First-principles data

- SnCSi2O8 (C2), +1.5% biaxial strain in the (010) plane: CHGNet 0.3.0 (machine-learned potential) cell volume per atom 13.2 Å^3/atom
- SnPBr (#156), in the SnAsBr lattice: DFT-LDA calculated smallest valence-to-conduction band gap at the same k-point 0.926 eV